Calculated properties

Task: estimate the DFT-r2SCAN result for GaSb:Be (F-43m, [Be] = 1.1×10²¹ cm⁻³, 6.25% of the Ga sublattice) (periodic impurities in the neutral charge state, lattice vectors from r2SCAN+rVV10 before doping) (remark: not checked against measurements).
Answer: calculated energy gap change attributable purely to doping-induced lattice strain 0.129 eV